First-principles data

crystal  symmetry  system  theory  remark  result  experiment
La$_{4}$InTe$_{3}$  #139  (100) face, 6.4 Å thick film  HSE06  doubtful: it includes the strain energy of another functional's geometry  surface energy σ 0.5 J/m²  -
In5Ga3Se6S2  P3m1  Br substituting for Se (site 2 of 6), 4.17% Br  HSE06+D3(BJ)  doubtful  computed largest E$_{g}$ near the Fermi energy 0.646 eV  -
Fe$_{5}$Pt$_{4}$Pd  #10  (110) face, 9.2 Å thick film  PET-OMat-S (machine-learned potential)  -  surface energy σ 2.2 J/m²  -
Y$_{2}$AlCoIr$_{2}$  #12  -  MACE-MPA-0 (machine-learned potential)  -  K$_{0}$ 137 GPa  -
TmCo2B2C  I4/mmm  -  HSE06  -  magnetization M 0.6 μB per atom  TmCo2B2C (phase not stated): saturation moment per atom 0.75 μB (0.65 K, at 15 T)
Mg$_{14}$CuAl  #187  neutral Al on the Mg site (Al$_{\mathrm{Mg}}$) (next to 2 Cu and 10 Mg), 48-atom supercell  r²SCAN  -  average outward movement of the atoms coordinating the defect site -0.122 Å  -
Ga$_{2}$AlAs$_{3}$  #5  -  PBEsol  -  hole effective mass (harmonic mean over directions) 0.126 m₀; Voigt–Reuss–Hill shear modulus 41.84 GPa; Hill-averaged Young's modulus 104.8 GPa; Poisson's ratio ν$_{H}$ in the Hill approximation 0.252; Vickers hardness (empirical model) 6.318 GPa  -
HfZrCSi  #123  (110) face, 7.5 Å thick film  SevenNet-0 (machine-learned potential)  -  surface energy σ 1.0 J/m²  -
Zr$_{2}$TiAl$_{3}$  #194  (10$\bar{1}$0) face, 4.7 Å thick film  HSE03  -  computed band gap 0.0 eV  -
CdZn$_{2}$SeTe$_{2}$  #21  neutral Li interstitial defect (Li$_{\mathrm{i}}$), 24-atom supercell  PBEsol  -  D(E) averaged from about 0.4 eV below to about 0.4 eV above E$_{F}$ 0.207 states/eV per atom  -
TaV$_{4}$Mo$_{5}$  #123  (110) face, 8.7 Å thick film  HSE06  doubtful  D(E) averaged from about 0.2 eV below to about 0.2 eV above E$_{F}$ 0.588 states/eV per atom  -
FeAl$_{2}$B$_{2}$  #127  neutral B self-interstitial (B$_{\mathrm{i}}$), 40-atom supercell  HSE06  -  D(E) averaged from about 0.4 eV below to about 0.4 eV above E$_{F}$ 0.133 states/eV per atom; spin polarization ratio near the Fermi energy -5.11 %; M$_{tot}$ per cell 6.953 Bohr magnetons; largest atomic spin magnetic moment 1.501 Bohr magnetons  -
Ti5TaCo4  P4/mmm  -  PBEsol  -  D(E) averaged from about 0.2 eV below to about 0.2 eV above E$_{F}$ 1.025 states/eV per atom; spin polarization ratio near the Fermi energy 6.40 %; Voigt–Reuss–Hill shear modulus 56.08 GPa; Hill-averaged Young's modulus 152.2 GPa; elastic constant C$_{11}$ 262.5 GPa; elastic constant C$_{12}$ 141.5 GPa  -
V$_{3}$Mo  #63  (010) face, 12.6 Å thick film  EV93  -  D(E) averaged from about 0.2 eV below to about 0.2 eV above E$_{F}$ 1.415 states/eV per atom  -
HfTa$_{3}$C$_{4}$  #139  neutral vacancy on the Ta sublattice (V$_{\mathrm{Ta}}$) (site 2 of 2), 32-atom cell, μ$_{i}$ = μ$_{i}$(pure element)  MACE-MPA-0 (machine-learned potential)  -  E$_{f}$ 4.8 eV  -
K$_{6}$AsBi  #187  (11$\bar{2}$0) face, 5.9 Å thick film  r²SCAN  -  VBM depth below vacuum 2.0 eV  -